Calculated properties

Formula	Symmetry	Case	experiment	Theory	Remark	Result
wurtzite gallium arsenide	-	(11-20) surface plane, 6.0 Å thick layer	bulk GaAs (F-43m): band gap = 1.43 eV (bulk)	GLLB-SC	-	calculated minimum direct band gap 2.165 eV
boron nitride	No. 216	(1 1 0) surface plane, 16.7 Å thick layer	BN (cubic, F-43m): electron affinity = -0.3 eV	HSE06@PBE	-	electron affinity χ 3.6 eV
Al6GaYIn4N12	No. 1	Ga(In)× defect (site 1 of 4), pure-element reservoirs, 24-atom supercell	-	r²SCAN+D3(BJ)	-	formation enthalpy -0.9 eV
germanium diselenide	No. 122	(1 1 0) surface plane, 10.7 Å thick layer	-	LDA	doubtful: it includes the strain energy of another functional's geometry	surface energy γ 0.6 J/m^2
Mn3Fe4	R-3m	(0001) surface, 11.2 Å film	-	PBEsol	doubtful	WF 4.1 eV
CoAg intermetallic	No. 187	(11-20) surface plane, 8.1 Å thick layer	-	RPBE	-	WF 3.8 eV
tungsten molybdenum selenide WMoSe4	No. 187	vanadium incorporated on the W sublattice, substitution level 1/4	-	rev-vdW-DF2	-	substitution energy -0.3 eV
cubic strontium chloride	-	(1 1 0) surface plane, 22.0 Å thick layer	-	LDA	-	electron affinity χ 2.0 eV
MoGeSi	P21/m	(010) surface, 6.8 Å film	-	LDA	-	calculated electronic band gap 0.0 eV
AlB3N4	-	two-dimensional (2D) nanosheet	-	PBEsol	-	electron affinity χ 1.5 eV
Ga2Te2ClI	No. 10	two-dimensional (2D) nanosheet, layer count 1	-	HSE06@PBE	doubtful	ionisation energy 6.6 eV
2H-MoTe2	P63/mmc	neutral Te interstitial, 24-atom cell	-	rev-vdW-DF2	doubtful	net spin magnetization integrated over the cell 0.182 Bohr magnetons; largest local spin magnetic moment μ_spin 0.034 Bohr magnetons